Calculated properties

According to HSE06-D3(BJ)//r2SCAN+rVV10, the ligand transfer F* + HCl → Cl* + HF, which hands Cl to a top Si atom (originally bonded to 3 O and 1 F) on amorphous SiO2 with 4.1 F/nm² (1.45 nm² supercell) (remark: r2SCAN+rVV10 missed its lab check on barriers; one patch of a glass that a learned potential made) has a reaction barrier with respect to the adsorbed reactant of 1.96 eV, an E_TS − E_separated reactants of 1.65 eV, an E_a,rev (from the adsorbed products) of 1.43 eV and an overall barrier including desorption (largest rise from any state to a later one) of 1.96 eV. According to optB88-vdW//r2SCAN+rVV10, the reaction Si-H* + Si(nPr)(OMe)3 → Si-OMe* + SiH(nPr)(OMe)2 (Si(nPr)(OMe)3 = trimethoxy(propyl)silane) on Si(100)-(2×1):H with one H per dimer atom (surface cell area 1.18 nm²) (remark: r2SCAN+rVV10 missed its lab check on barriers) has an energy barrier with respect to the adsorbed state of 1.32 eV and an energy of the transition state with respect to the separated reactants of 0.61 eV. At the HSE06-D3(BJ)//r2SCAN+rVV10 with a ωB97M-V cluster correction level, the reaction N-SiH2I* + H → N-SiH2* + HI (ligand's removal by a hydrogen atom; following N-H* + SiH2I2 → N-SiH2I* + HI; the grafted Si is bonded to one NH of the surface) on β-Si3N4(0001) with 6.0 NH2 and 6.0 NH per nm² (1.50 nm² cell) (remark: not checked against measurements; the saddle may be that of another motion) shows a ΔE‡ relative to the adsorbed reactants of 0.18 eV, a barrier height measured from the separated reactants of 0.15 eV, an E_a,rev (from adsorbed products) of 0.07 eV and an overall energy barrier including desorption (largest rise from any state to a subsequent one) of 0.45 eV. At the rev-vdW-DF2//r2SCAN+rVV10 level, the reaction Cl* + H* → HCl(g) (recombinative desorption) at the two atoms of one dimer (Si-Cl and Ge-H) on H-passivated Si0.5Ge0.5(001)-2×1, except at the reaction site, pseudomorphic to Si with −2.0% in-plane strain (2.36 nm² supercell) (remark: r2SCAN+rVV10 missed its lab check on barriers; no saddle was found; one random arrangement of the alloy) shows an energy barrier of 2.24 eV.